Relaxed structures from a DFT study of O on S's site at the perfect screw dislocation in ZnS (F-43m)

They can include metastable forms and reference structures, such as a clean host or a free molecule. Learned potentials proposed many of the starting structures, and made any amorphous part.

The defect in the dipole's cell (OS287Zn288, charge +1), relaxed in r2SCAN:
576
Lattice="20.1315 -18.6379 1.9058 19.5898 18.6379 -1.9058 0 0 15.2456" pbc="T T T"
Zn 13.945 9.657 -0.724
Zn 27.17 9.766 -0.718
S 13.952 11.979 -0.726
Zn 24.956 6.653 -0.584
S 18.36 8.9 -0.564
S 24.97 8.981 -0.581
S 22.767 5.848 -0.498
Zn 18.354 6.57 -0.521
Zn 20.552 9.702 -0.518
Zn 16.143 12.76 -0.517
Zn 22.743 12.836 -0.452
S 20.553 12.032 -0.438
S 16.128 15.079 -0.325
S 22.711 15.164 -0.247
Zn 18.3 15.888 -0.22
S 35.065 -0.494 0.136
S 1.908 -0.385 0.114
Zn 37.219 0.332 0.148
Zn 4.08 0.432 0.187
Zn 25.169 -2.689 0.304
Zn 11.924 -2.744 0.4
S 8.48 -0.345 0.394
S 4.034 2.754 0.432
S 29.706 -3.372 0.526
Zn 6.222 3.542 0.612
Zn 29.679 -5.719 0.745
Zn 32.743 3.426 0.669
S 6.224 5.87 0.664
S 32.707 5.762 0.8
Zn 8.432 6.618 0.883
Zn 10.632 9.733 0.929
S 30.516 2.673 1.034
Zn 9.794 -5.758 1.126
Zn 31.929 -2.499 1.138
S 10.657 2.681 1.066
S 12.848 5.782 1.118
Zn 28.266 6.652 1.1
Zn 10.641 0.355 1.157
S 15.054 8.88 1.196
S 28.278 8.977 1.161
S 7.588 -6.54 1.308
Zn 12.863 3.446 1.275
S 26.068 5.88 1.31
Zn 15.051 6.551 1.275
Zn 17.25 9.665 1.335
Zn 23.857 9.744 1.337
S 9.812 -3.426 1.354
Zn 30.566 0.401 1.397
Zn 26.049 3.558 1.413
S 19.466 5.808 1.396
Zn 21.656 6.612 1.405
S 21.664 8.942 1.385
S 17.252 11.993 1.392
S 23.861 12.075 1.436
S 17.281 2.675 1.461
S 23.875 2.744 1.539
Zn 19.47 3.478 1.527
Zn 19.44 12.794 1.476
Zn 5.302 -2.657 1.611
S 15.131 -0.463 1.58
O 32.03 -0.663 1.747
Zn 17.314 0.346 1.681
S 19.414 15.12 1.67
Zn 21.593 15.934 1.684
S 21.737 -0.393 1.793
S 28.411 -0.342 1.792
Zn 23.911 0.419 1.794
S 38.349 -0.431 2.023
Zn 33.75 0.145 2.043
Zn 0.798 0.388 2.039
S 19.664 -3.519 2.074
Zn 15.257 -2.769 2.082
Zn 21.85 -2.716 2.103
S 5.184 -0.352 2.076
S 26.307 -3.451 2.247
Zn 19.741 -15.167 2.307
Zn 19.705 -5.848 2.295
S 13.086 -3.561 2.312
Zn 7.35 0.455 2.302
S 17.552 -15.977 2.354
S 19.737 -12.834 2.423
Zn 21.932 -12.033 2.437
S 21.937 -9.7 2.425
Zn 17.519 -8.98 2.448
S 17.515 -6.648 2.351
S 24.134 -6.572 2.364
Zn 28.51 -2.68 2.352
Zn 35.98 3.383 2.377
Zn 15.325 -12.103 2.532
Zn 24.136 -8.907 2.492
Zn 26.337 -5.791 2.47
S 33.783 2.543 2.521
S 7.338 2.771 2.529
S 15.322 -9.769 2.581
Zn 13.106 -5.876 2.554
S 28.561 -9.684 2.676
S 30.76 -6.569 2.695
Zn 31.604 6.58 2.733
S 9.54 5.819 2.818
Zn 10.9 -8.915 2.873
Zn 9.539 3.484 2.926
Zn 29.342 3.534 2.932
S 11.734 8.92 2.864
S 10.902 -6.581 2.986
Zn 32.961 -5.816 3.038
S 29.382 5.854 2.97
Zn 11.743 6.586 2.994
S 32.959 -3.494 3.106
Zn 13.94 9.676 3.074
Zn 27.17 9.766 3.089
S 13.938 12.003 3.057
Zn 6.469 -5.773 3.241
S 11.813 -0.522 3.216
S 13.969 2.649 3.213
S 16.16 5.774 3.198
Zn 24.956 6.652 3.223
S 18.36 8.901 3.248
S 24.97 8.98 3.229
S 27.166 2.772 3.312
Zn 16.164 3.442 3.343
S 22.767 5.847 3.313
Zn 18.354 6.57 3.291
Zn 20.552 9.702 3.294
Zn 16.134 12.767 3.29
Zn 8.599 -2.615 3.41
Zn 13.986 0.308 3.436
S 20.582 2.709 3.449
Zn 22.765 3.519 3.434
S 20.553 12.032 3.374
Zn 22.743 12.836 3.36
S 6.429 -3.438 3.472
Zn 35.136 -2.775 3.495
S 16.123 15.09 3.483
S 18.438 -0.426 3.618
Zn 27.176 0.461 3.612
S 22.71 15.164 3.564
Zn 18.298 15.896 3.589
S 25.023 -0.372 3.715
Zn 20.619 0.382 3.671
S 35.024 -0.465 3.904
S 1.906 -0.386 3.925
Zn 37.199 0.337 3.931
S 16.37 -3.551 4.006
S 22.971 -3.486 4.035
Zn 18.549 -2.746 3.957
Zn 4.078 0.43 3.998
Zn 25.163 -2.695 4.111
S 20.864 -15.925 4.196
Zn 23.051 -15.121 4.247
S 20.815 -6.615 4.212
Zn 23.01 -5.819 4.249
Zn 11.924 -2.744 4.21
S 8.481 -0.345 4.205
S 4.032 2.751 4.242
S 23.045 -12.791 4.344
Zn 18.611 -12.091 4.335
Zn 20.819 -8.949 4.324
Zn 16.406 -5.876 4.253
S 29.642 -3.438 4.348
S 16.414 -12.903 4.418
S 18.623 -9.752 4.35
S 25.246 -9.673 4.414
S 14.216 -6.659 4.448
S 27.445 -6.566 4.409
Zn 6.221 3.538 4.423
Zn 25.242 -12.005 4.461
Zn 14.216 -8.987 4.499
Zn 32.743 3.434 4.462
S 6.221 5.865 4.475
Zn 27.451 -8.903 4.557
Zn 29.65 -5.777 4.564
S 32.704 5.775 4.608
S 12.005 -9.724 4.746
Zn 8.429 6.609 4.696
Zn 10.627 9.714 4.744
S 30.46 2.838 4.85
Zn 9.794 -5.758 4.936
S 10.657 2.681 4.877
S 12.848 5.782 4.928
Zn 28.266 6.651 4.897
Zn 31.842 -2.734 4.978
Zn 10.642 0.355 4.968
S 15.05 8.886 4.996
S 28.278 8.978 4.968
S 7.588 -6.54 5.117
Zn 12.864 3.446 5.086
S 26.069 5.879 5.118
Zn 15.049 6.555 5.081
Zn 17.247 9.668 5.144
Zn 23.858 9.744 5.148
S 9.812 -3.426 5.165
Zn 26.047 3.557 5.217
S 19.467 5.807 5.207
Zn 21.658 6.611 5.217
S 21.665 8.941 5.196
S 17.248 11.997 5.197
S 23.861 12.074 5.247
Zn 30.209 0.652 5.271
S 17.282 2.675 5.272
S 23.873 2.742 5.347
Zn 19.471 3.477 5.339
Zn 19.437 12.797 5.285
Zn 5.302 -2.658 5.422
S 15.132 -0.463 5.391
Zn 17.314 0.345 5.492
S 19.411 15.124 5.478
Zn 21.591 15.935 5.494
S 21.731 -0.395 5.6
S 28.211 -0.356 5.585
Zn 23.906 0.416 5.593
S 38.331 -0.423 5.817
Zn 0.787 0.388 5.844
S 19.662 -3.521 5.884
Zn 15.257 -2.769 5.893
Zn 21.847 -2.719 5.912
S 31.856 -0.627 5.878
S 5.183 -0.354 5.888
Zn 33.938 0.301 5.867
Zn 19.739 -15.168 6.112
Zn 19.704 -5.849 6.105
S 13.086 -3.561 6.123
S 26.285 -3.459 6.063
Zn 7.349 0.453 6.113
S 17.548 -15.974 6.159
S 19.734 -12.835 6.233
Zn 21.929 -12.036 6.247
S 21.933 -9.703 6.236
S 17.514 -6.647 6.161
S 24.124 -6.579 6.177
Zn 28.489 -2.685 6.177
Zn 15.323 -12.098 6.338
Zn 17.52 -8.979 6.257
Zn 24.131 -8.913 6.304
Zn 26.326 -5.798 6.286
S 33.827 2.631 6.328
S 7.337 2.769 6.34
S 15.322 -9.765 6.39
Zn 13.106 -5.876 6.365
S 28.555 -9.695 6.489
S 30.756 -6.592 6.513
Zn 31.608 6.592 6.545
S 9.538 5.813 6.631
Zn 10.9 -8.913 6.682
Zn 9.538 3.479 6.738
S 11.734 8.909 6.679
S 10.902 -6.58 6.796
Zn 29.306 3.606 6.789
S 29.373 5.906 6.798
Zn 11.742 6.576 6.807
Zn 32.975 -5.888 6.873
Zn 13.946 9.647 6.893
Zn 27.172 9.766 6.898
S 13.952 11.969 6.889
S 32.973 -3.581 6.956
S 11.814 -0.522 7.028
S 13.97 2.649 7.025
S 16.159 5.776 7.006
Zn 24.959 6.651 7.033
S 24.972 8.979 7.04
Zn 6.47 -5.773 7.052
S 27.15 2.789 7.134
S 22.77 5.845 7.124
Zn 18.354 6.57 7.102
S 18.359 8.901 7.056
Zn 20.552 9.702 7.104
Zn 16.139 12.764 7.103
Zn 8.599 -2.616 7.221
Zn 13.987 0.308 7.248
Zn 16.165 3.443 7.154
Zn 22.767 3.517 7.246
S 20.552 12.033 7.182
Zn 22.743 12.836 7.17
S 6.429 -3.439 7.282
Zn 35.131 -2.777 7.304
S 20.584 2.708 7.26
S 16.125 15.086 7.292
S 18.438 -0.426 7.429
S 22.71 15.165 7.374
Zn 18.3 15.894 7.401
S 24.976 -0.374 7.539
Zn 20.619 0.381 7.482
Zn 27.109 0.479 7.451
S 35.069 -0.464 7.746
S 1.901 -0.384 7.731
S 16.37 -3.55 7.817
S 22.96 -3.489 7.849
Zn 18.55 -2.746 7.769
Zn 37.235 0.343 7.76
Zn 4.075 0.43 7.807
Zn 25.151 -2.696 7.927
S 20.862 -15.925 8.003
S 20.813 -6.613 8.024
Zn 11.925 -2.744 8.022
S 8.48 -0.346 8.017
Zn 16.435 -15.206 8.094
Zn 23.05 -15.122 8.056
Zn 18.626 -12.074 8.147
Zn 20.823 -8.945 8.136
Zn 16.408 -5.875 8.064
Zn 23.007 -5.819 8.062
S 4.032 2.752 8.053
S 16.428 -12.868 8.229
S 23.044 -12.792 8.154
S 18.627 -9.74 8.162
S 25.244 -9.674 8.225
S 27.445 -6.566 8.22
S 29.644 -3.434 8.156
Zn 6.22 3.538 8.234
Zn 25.241 -12.006 8.272
Zn 14.219 -8.982 8.309
S 14.217 -6.655 8.259
Zn 32.745 3.448 8.284
S 6.221 5.865 8.286
Zn 27.45 -8.903 8.368
Zn 29.651 -5.776 8.375
S 32.706 5.784 8.421
Zn 8.429 6.609 8.507
S 12.008 -9.714 8.558
S 30.469 2.818 8.643
Zn 10.627 9.712 8.555
Zn 9.795 -5.757 8.748
S 10.656 2.679 8.69
S 12.847 5.779 8.742
Zn 28.258 6.674 8.731
Zn 31.849 -2.721 8.796
Zn 10.641 0.353 8.781
S 15.054 8.874 8.817
S 28.276 8.995 8.787
S 7.589 -6.54 8.928
Zn 12.863 3.443 8.898
S 26.066 5.888 8.937
Zn 15.051 6.546 8.896
S 9.813 -3.426 8.976
Zn 30.256 0.611 9.031
Zn 26.039 3.568 9.044
S 19.468 5.806 9.018
Zn 21.66 6.61 9.029
S 21.666 8.941 9.007
Zn 17.249 9.664 8.956
Zn 23.86 9.742 8.96
S 17.252 11.992 9.008
S 17.284 2.676 9.084
S 23.861 12.074 9.058
Zn 19.44 12.796 9.096
Zn 5.302 -2.658 9.233
S 15.135 -0.462 9.204
S 23.87 2.745 9.166
Zn 19.474 3.476 9.152
Zn 17.319 0.346 9.306
S 19.416 15.123 9.289
Zn 21.595 15.936 9.305
S 21.72 -0.396 9.419
S 28.225 -0.348 9.372
Zn 23.887 0.42 9.424
S 38.351 -0.425 9.643
S 19.659 -3.52 9.697
Zn 15.259 -2.768 9.705
Zn 21.844 -2.719 9.728
S 5.181 -0.353 9.698
Zn 33.932 0.288 9.69
Zn 0.802 0.391 9.661
S 31.853 -0.651 9.809
Zn 19.752 -15.161 9.926
Zn 19.704 -5.848 9.918
S 13.088 -3.559 9.934
S 26.286 -3.456 9.872
Zn 7.348 0.453 9.924
S 17.563 -15.967 9.971
S 19.74 -12.829 10.045
S 21.936 -9.7 10.048
S 17.514 -6.644 9.974
S 24.126 -6.577 9.988
Zn 28.49 -2.679 9.985
Zn 21.935 -12.033 10.059
Zn 17.522 -8.975 10.071
Zn 24.134 -8.91 10.116
Zn 26.327 -5.795 10.097
S 33.833 2.625 10.136
Zn 15.327 -12.09 10.153
S 15.323 -9.758 10.203
Zn 13.108 -5.873 10.177
S 7.336 2.77 10.152
S 28.555 -9.695 10.3
S 30.759 -6.593 10.322
S 9.537 5.815 10.443
Zn 31.609 6.592 10.361
Zn 10.902 -8.908 10.496
Zn 9.538 3.481 10.55
S 11.734 8.912 10.492
S 10.904 -6.576 10.609
Zn 29.321 3.589 10.592
S 29.378 5.894 10.609
Zn 11.741 6.579 10.619
Zn 32.979 -5.898 10.691
Zn 13.946 9.646 10.709
Zn 27.171 9.767 10.721
S 13.954 11.967 10.708
S 32.984 -3.595 10.773
S 11.814 -0.522 10.84
S 13.969 2.648 10.837
S 16.16 5.773 10.821
Zn 6.471 -5.775 10.864
S 27.159 2.787 10.944
S 22.77 5.847 10.939
Zn 18.354 6.57 10.912
Zn 24.959 6.653 10.855
S 18.36 8.9 10.868
S 24.971 8.981 10.856
Zn 20.552 9.702 10.915
Zn 16.143 12.756 10.915
Zn 8.599 -2.616 11.033
Zn 16.164 3.441 10.966
S 20.553 12.032 10.994
Zn 22.744 12.836 10.981
S 6.429 -3.44 11.094
Zn 35.137 -2.785 11.12
Zn 13.987 0.307 11.059
S 20.587 2.71 11.076
Zn 22.771 3.518 11.068
S 16.139 15.076 11.099
S 18.442 -0.424 11.246
S 22.711 15.165 11.186
Zn 18.307 15.894 11.213
Zn 20.625 0.383 11.308
Zn 27.128 0.475 11.254
S 24.99 -0.372 11.351
S 1.907 -0.384 11.548
S 16.371 -3.548 11.63
Zn 18.551 -2.744 11.583
S 35.077 -0.471 11.565
Zn 37.24 0.342 11.578
Zn 4.079 0.432 11.621
S 22.966 -3.486 11.661
Zn 25.158 -2.694 11.74
S 20.869 -15.922 11.817
S 20.816 -6.61 11.836
Zn 11.925 -2.744 11.834
S 8.48 -0.346 11.827
Zn 16.442 -15.206 11.904
Zn 23.056 -15.119 11.869
Zn 20.825 -8.942 11.948
Zn 16.408 -5.873 11.877
Zn 23.01 -5.816 11.875
S 4.034 2.754 11.867
S 16.431 -12.869 12.04
S 23.048 -12.789 11.967
Zn 18.629 -12.072 11.959
S 18.63 -9.738 11.974
S 25.247 -9.671 12.037
S 27.449 -6.563 12.03
S 29.651 -3.43 11.962
Zn 6.222 3.541 12.046
Zn 25.245 -12.003 12.084
Zn 14.219 -8.98 12.123
S 14.218 -6.654 12.072
Zn 32.756 3.439 12.096
S 6.223 5.869 12.098
Zn 27.453 -8.899 12.179
Zn 29.655 -5.769 12.183
S 32.71 5.778 12.232
Zn 8.43 6.615 12.319
S 12.008 -9.714 12.371
S 30.483 2.809 12.448
Zn 10.628 9.724 12.367
S 10.656 2.681 12.501
Zn 9.795 -5.757 12.561
Zn 31.863 -2.725 12.612
Zn 10.641 0.354 12.592
S 12.848 5.78 12.553
Zn 28.27 6.649 12.553
S 15.054 8.876 12.633
S 28.279 8.976 12.602
S 7.589 -6.539 12.744
Zn 12.863 3.444 12.709
Zn 15.051 6.548 12.709
S 9.812 -3.426 12.789
Zn 30.272 0.601 12.823
S 19.466 5.808 12.83
S 26.072 5.879 12.752
Zn 21.656 6.613 12.84
S 21.664 8.943 12.818
Zn 17.25 9.664 12.769
Zn 23.857 9.745 12.772
S 17.253 11.991 12.824
S 17.282 2.675 12.896
Zn 26.06 3.556 12.866
S 23.86 12.076 12.87
Zn 19.44 12.794 12.909
Zn 5.302 -2.658 13.044
S 15.132 -0.463 13.016
S 23.884 2.743 12.983
Zn 19.47 3.478 12.963
Zn 17.314 0.346 13.117
S 19.415 15.121 13.104
Zn 21.594 15.935 13.118
S 21.747 -0.39 13.239
S 28.239 -0.35 13.178
Zn 23.928 0.419 13.255
S 19.665 -3.516 13.51
Zn 15.257 -2.769 13.517
Zn 21.851 -2.714 13.541
S 5.184 -0.353 13.51
S 38.349 -0.427 13.462
Zn 33.938 0.273 13.509
Zn 0.799 0.391 13.475
S 31.85 -0.654 13.65
Zn 19.754 -15.161 13.738
Zn 19.706 -5.845 13.73
S 13.087 -3.56 13.747
S 26.299 -3.452 13.683
Zn 7.351 0.455 13.736
S 17.565 -15.967 13.783
S 17.516 -6.643 13.786
S 24.133 -6.572 13.8
Zn 28.509 -2.675 13.803
S 19.742 -12.828 13.856
Zn 21.937 -12.03 13.871
S 21.939 -9.697 13.86
Zn 17.523 -8.974 13.883
Zn 24.137 -8.906 13.928
Zn 26.335 -5.789 13.909
Zn 15.329 -12.092 13.965
S 15.325 -9.76 14.015
Zn 13.107 -5.875 13.99
S 33.835 2.615 13.951
S 7.337 2.771 13.963
S 28.558 -9.688 14.111
S 30.761 -6.58 14.133
Zn 31.61 6.58 14.173
Zn 10.901 -8.913 14.31
S 9.539 5.818 14.254
S 11.735 8.917 14.302
S 10.902 -6.58 14.422
Zn 9.539 3.484 14.361
Zn 29.363 3.535 14.433
S 29.391 5.852 14.429
Zn 11.742 6.583 14.43
Zn 32.979 -5.881 14.504
S 32.989 -3.581 14.59
S 13.969 2.649 14.648
S 16.16 5.774 14.634
Zn 6.469 -5.772 14.677
S 11.813 -0.522 14.651
Zn 8.599 -2.615 14.844
S 27.183 2.771 14.766
Zn 16.163 3.442 14.778
S 6.429 -3.438 14.906
Zn 35.147 -2.793 14.916
Zn 13.985 0.308 14.871
S 20.583 2.711 14.884
Zn 22.766 3.521 14.872
S 18.441 -0.425 15.054
Zn 20.621 0.384 15.111
Zn 27.225 0.458 15.115
S 25.056 -0.362 15.182
S 16.371 -3.55 15.441
Zn 18.55 -2.745 15.393
S 22.976 -3.48 15.472
S 20.866 -15.922 15.632
S 20.819 -6.608 15.647
Zn 16.438 -15.213 15.717
Zn 23.054 -15.117 15.682
Zn 16.407 -5.875 15.688
Zn 23.014 -5.813 15.685
S 23.049 -12.786 15.78
Zn 18.628 -12.074 15.77
S 18.63 -9.74 15.785
S 25.255 -9.663 15.849
Zn 20.825 -8.941 15.759
S 27.47 -6.541 15.84
S 16.431 -12.873 15.852
Zn 25.247 -11.996 15.896
Zn 14.218 -8.986 15.936
S 14.217 -6.659 15.884
Zn 27.461 -8.882 15.99
S 12.008 -9.724 16.183
